According to hybrid DFT (HSE06), a copper-on-silicon substitution (CuSi) in nickel(II) orthosilicate (Ni<sub>2</sub>SiO<sub>4</sub>) (Fd-3m, No. 227) (substitution level 1/4) (remark: doubtful) has a theoretical largest spacing between adjacent energy levels near the Fermi level of 2.286 eV, a theoretical highest occupied to lowest unoccupied eigenvalue gap of 0.000 eV, a net spin magnetic moment per cell of 13 μB and a largest local spin magnetic moment μ<sub>spin</sub> of 1.683 μB. According to hybrid DFT (HSE06), neutral vanadium on the gold site in AuMoV<sub>2</sub> (P4/mmm, No. 123) (pure-element reservoirs, 32-atom supercell) (remark: doubtful: it includes the strain energy of another functional's geometry) has a formation energy of -0.2 eV. According to DFT (r2SCAN), Nb substituting for Ta in 2H-TaSe2 (P63/mmc) (1 in 8) (remark: doubtful: it includes the strain energy of another functional's geometry) has a ΔE<sub>sub</sub> of -0.3 eV. According to hybrid DFT (HSE06), an indium-on-bismuth substitution (InBi) (site 1 of 2) in Bi<sub>4</sub>La<sub>8</sub>SnTe<sub>3</sub> (R-3m, No. 166) (substitution level 1/8) has a N(E) within ~0.4 eV of E<sub>F</sub> of 0.281 states/eV per atom. According to DD-RSH-CAM, Co substituting for Nb in rhombohedral KNbO3 (R3m) (1 in 7) (remark: doubtful) has a theoretical largest spacing between adjacent energy levels near the Fermi level of 1.916 eV. According to mBEEF, a neutral nitrogen interstitial defect (N<sub>i</sub>) in titanium monotelluride (TiTe) (P4/nmm, No. 129) (periodic cell with 32 atoms) has a N(E) within ~0.4 eV of E<sub>F</sub> of 0.627 states/eV per atom. At the HISS level, a (101) film of NbIr (about 9 Å thick, with Mn for the outermost Nb) shows a vacuum work function of 4.3 eV. According to PBEsol+DMFT, C<sub>4</sub>SiTiW<sub>2</sub> (P3m1, No. 156) has a largest long-lived d-shell local moment in the paramagnetic state of 0.096 μB and a largest equal-time local magnetic moment of any d shell of 1.481 μB. At the DFT (r2SCAN) level, a niobium-on-scandium substitution (NbSc) in Al<sub>8</sub>CoSc<sub>2</sub> (P4/mmm, No. 123) (substitution level 1/8) shows a unit-cell edge length a of 4.083 Å, a cell length c of 10.70 Å, an average distance from the dopant site to its 12 nearest neighbors of 2.863 Å and a relative change in volume per atom of -0.884 %. According to SOGGA, BrNZn<sub>2</sub>(100) (Pna2<sub>1</sub>, No. 33) (9.3 Å slab) has an E<sub>vac</sub> − E<sub>CBM</sub> of 4.0 eV. According to AM05, W (Im-3m) has a N(E) within ~0.4 eV of E<sub>F</sub> of 0.531 states/eV per atom. At the SevenNet-0 (machine-learned potential) level, a neutral Ti vacancy in TiV5Sn2 (P-4m2) (32-atom cell, from the pure elements) shows a formation energy of 1.6 eV. According to HSEsol, a sheet of Hf5SSe9 (Cm) (2 layers) has a theoretical minimum direct band gap of 1.312 eV. According to hybrid DFT (HSE06), a (100)-oriented film of Fe<sub>3</sub>Ir (approximately 8 Å in thickness, {0001}-oriented in the parent hexagonal frame, manganese in place of the outermost iron) has a theoretical bandgap of 0.0 eV. At the DFT (r2SCAN) level, NbSnZr (I4/mmm, No. 139) shows a cell volume per atom of 21 Å3/atom. At the DFT (PBEsol) level, the (10-10) surface of ZrTi5 (P-62m) (13.3 Å film) shows a vacuum work function of 3.3 eV. According to DFT (PBEsol), CoNiPt<sub>2</sub>(110) (P4/mmm, No. 123) (5.7 Å slab) has a N(E) within ~0.2 eV of E<sub>F</sub> of 1.494 states/eV per atom, a spin polarisation of the electronic states near the Fermi level of -42.73 % and a largest local spin magnetic moment μ<sub>spin</sub> of 2.002 μB. At the DFT (PBEsol) level, Ca<sub>2</sub>Pd<sub>3</sub>Sb (P6<sub>3</sub>/mmc, No. 194) shows a single-crystal elastic constant C33 of 178.7 GPa, a single-crystal elastic constant C44 of 29.92 GPa, an isotropic Poisson ratio (VRH) of 0.314, a longitudinal wave velocity of the polycrystalline aggregate of 4.561 km/s, an isotropic aggregate V<sub>S</sub> of 2.374 km/s and an elastic-constant Debye temperature T<sub>D</sub> of 293.7 K. According to DFT (r2SCAN), a manganese-on-aluminum substitution (MnAl) in fluorite-type platinum dialuminide (Fm-3m, No. 225) (substitution level 1/16) has a unit-cell edge length a of 5.912 Å, an average distance from the dopant site to its 4 nearest neighbors of 2.596 Å and a relative change in volume per atom of 0.388 %. According to DFT (r2SCAN), Co<sub>4</sub>RhTi<sub>5</sub>(110) (P4/mmm, No. 123) (8.3 Å slab) (remark: doubtful) has a N(E) within ~0.2 eV of E<sub>F</sub> of 0.614 states/eV per atom, a spin polarisation of the electronic states near the Fermi level of 30.06 % and a largest local spin magnetic moment μ<sub>spin</sub> of 1.357 μB. At the DFT (r2SCAN) level, GeScTe(100) (P4/nmm, No. 129) (9.6 Å slab) (remark: doubtful) shows a N(E) within ~0.2 eV of E<sub>F</sub> of 0.506 states/eV per atom. At the r2SCAN+rVV10 level, GaMg<sub>4</sub>Zn(110) (P4/mmm, No. 123) (4.6 Å slab) shows a γ<sub>surf</sub> of 0.9 J/m2. According to DFT (LDA), CoIr<sub>2</sub>Ru<sub>3</sub> (P-3m1, No. 164) has a net magnetic moment μ of 0.2 μ_B/atom. At the hybrid DFT (HSE06) level, a hafnium-on-tantalum substitution (HfTa) (site 3 of 4) in N<sub>5</sub>NbTa<sub>4</sub> (Cm, No. 8) (substitution level 1/12) (remark: doubtful: it includes the strain energy of another functional's geometry) shows a ΔE<sub>sub</sub> of 0.1 eV. According to r2SCAN+D3(BJ), AlScSe₃ (No. 36) has an electron effective mass m* of 0.63 m_e. At the HISS level, the (100) surface of AgInSe2 (Pna21) (7.3 Å film) shows an ionization potential of 6.6 eV. At the DFT (PBEsol) level, CrP<sub>8</sub>Ti (C2, No. 5) shows a net magnetic moment μ of 0.0 μ_B/atom. According to DFT (PBEsol), BaSeSrTe(11-20) (R3m, No. 160) (7.0 Å slab) has an ionization potential of 3.8 eV. At the r2SCAN+rVV10 level, a neutral vacancy on the selenium sublattice (VSe) (site 2 of 2) in PSSc<sub>4</sub>Se<sub>2</sub> (P2/m, No. 10) (periodic cell with 32 atoms) shows a N(E) within ~0.4 eV of E<sub>F</sub> of 0.455 states/eV per atom. According to hybrid DFT (HSE06), Cd3Zn3S4Te2 (P3m1) has a theoretical largest spacing between adjacent energy levels near the Fermi level of 1.352 eV and a theoretical highest occupied to lowest unoccupied eigenvalue gap of 1.352 eV. At the HSE12s level, Mg<sub>4</sub>MnPd<sub>5</sub>(110) (P4/mmm, No. 123) (6.4 Å slab) (remark: not the ground state) shows a vacuum work function of 4.0 eV. According to r2SCAN-L, H<sub>6</sub>Na<sub>2</sub>Pd(111) (Fm-3m, No. 225) (8.3 Å slab) has an E<sub>vac</sub> − E<sub>CBM</sub> of 2.4 eV.